First-principles data

| Crystal | Symmetry | Case | Functional | Remark | a_iso(⁹¹Zr) [MHz] |
|---|---|---|---|---|---|
| monoclinic ZrO₂ | P2₁/c | nearest-neighbor Cl_O–V_O pair, charge +2, spin 1/2, on the O site with 3 Zr at a mean 2.09 Å and the O site with 3 Zr at a mean 2.09 Å, about C1 symmetry, nucleus: Zr with 6 O at 2.05 to 2.27 Å, with the most spin | PBEsol on HSE06 geometries | hardly checked against measurements for such a metal; much of the isotropic part may be the PAW potential's error; the isotropic part is numerically unsure by about 3 MHz; the orbital term is left out, and may be large; the isotropic part lacks core polarization | -29.2 |